AuZnAs [P6₃mc, hexagonal]
functional: DFT-HSE06
remark: doubtful: it includes the strain energy of another functional's geometry
E_form: -0.1 eV per atom

CsClF6 [R-3]
functional: DFT (LDA)
E_form: -1.5 eV per atom

TiMnPt₂ [P4/mmm, tetragonal]
functional: SCAN+rVV10
remark: doubtful
E_form: -1.0 eV per atom

Ta₄Mo [I4/m, tetragonal]
functional: PET-OMat-S (machine-learned potential)
E_form: -0.1 eV per atom

HfNiAgAl [F-43m]
functional: DFT-PBEsol
E_form: -0.2 eV per atom

Pb₃Hg₂S₄Se [I4̄m2, tetragonal]
functional: DFT (LDA)
remark: doubtful: it includes the strain energy of another functional's geometry
E_form: -0.2 eV per atom

NbWMoSe6 [Cm]
functional: r2SCAN+D3(BJ)
E_form: -0.8 eV per atom

Ni₅Bi₃In₄ [P3m1, trigonal]
functional: DFT (LDA)
remark: doubtful: it includes the strain energy of another functional's geometry
E_form: 0.2 eV per atom

Au₄Cu₃Hg [I4/mmm, tetragonal]
functional: DFT-r2SCAN
E_form: 0.0 eV per atom

Pd5Sn [Pmmn]
functional: OFR2
E_form: -0.3 eV per atom

Au₃TaS₃Te [R3m, rhombohedral]
functional: MACE-MPA-0 (machine-learned potential)
E_form: -0.3 eV per atom

YTaN₂O [Ima2, orthorhombic]
functional: DFT-PBEsol
E_form: -2.0 eV per atom

NbMoMgC [P3̄m1, trigonal]
functional: MS0
E_form: -0.1 eV per atom

Ba2LaBiO6 [R-3]
functional: DFT-PBEsol
E_form: -2.5 eV per atom

K₂CdSiSe₄ [I4̄2m, tetragonal]
functional: PET-MAD-S 1.6 (machine-learned potential)
E_form: -0.9 eV per atom

V2Cr3Ru [R-3m]
functional: MS0
E_form: 0.2 eV per atom

ThCr2Si2-type BaRh2As2 [I4/mmm]
functional: r2SCAN+rVV10
remark: doubtful: it includes the strain energy of another functional's geometry
E_form: -0.9 eV per atom

Mo4CoRh [F-43m]
functional: DFT-HSE06
E_form: 0.4 eV per atom

MnCu₅Al [P4/mmm, tetragonal]
functional: DFT-HSE06
remark: not the ground state
E_form: 0.1 eV per atom

Pb₃SiC [Cm, monoclinic]
functional: MS-B86bl
remark: doubtful: it includes the strain energy of another functional's geometry
E_form: 0.8 eV per atom

Pt₅Ru [Cmmm, orthorhombic]
functional: DFT (LDA)
remark: doubtful: it includes the strain energy of another functional's geometry
E_form: 0.0 eV per atom

Hf5TaSiC3 [P3m1]
functional: DFT-PBEsol
E_form: -0.6 eV per atom

Ni₈PdAu₃ [P6̄m2, hexagonal]
functional: optPBE-vdW
E_form: 0.2 eV per atom

NbNi₂Rh₃Al₂ [P3m1, trigonal]
functional: DFT-r2SCAN
E_form: -0.5 eV per atom

Pt₂Cu₃Au₃ [P2/m, monoclinic], ordered P2/m structure with 53% unlike-atom pairs
functional: DFT (LDA)
remark: doubtful: it includes the strain energy of another functional's geometry
E_form: 0.0 eV per atom

Mo₂Ga₂C [P6₃/mmc, hexagonal]
functional: DFT-r2SCAN
E_form: -0.2 eV per atom

Au₄Sn₃Sb [I4/mmm, tetragonal]
functional: SCAN
remark: doubtful: it includes the strain energy of another functional's geometry
E_form: -0.2 eV per atom

Sr₂SnCl₈ [C2/m, monoclinic]
functional: DFT-HSE06
remark: doubtful: it includes the strain energy of another functional's geometry
E_form: -1.8 eV per atom

Sc₂TiIn [P4/mmm, tetragonal]
functional: DFT-HSE06
E_form: -0.2 eV per atom

Ba₂MgCdAs₄ [I4̄m2, tetragonal]
functional: WC
remark: doubtful: it includes the strain energy of another functional's geometry
E_form: -0.8 eV per atom

BaNiIrSi₂ [I4̄m2, tetragonal]
functional: DFT-PBEsol
E_form: -0.7 eV per atom

Ag₃ScGa₂Se₆ [I4̄, tetragonal]
functional: r2SCAN+D3(BJ)
remark: doubtful: it includes the strain energy of another functional's geometry
E_form: -0.7 eV per atom